The cell's unreacted O-H bonds (12, held in place) around the step O-H* + HfI4 → O-HfI3* + HI on hydroxylated (0001) surface of α-Al<sub>2</sub>O<sub>3</sub> at a bridging OH coverage of 15.3 nm⁻² (cell area 1.4 nm²) was studied in PBEsol Born charges (remark: not checked against measurements; rough, from few k-points), where its summed infrared intensity of their stretches (before the step, field normal to the surface) equals 74 km/mol.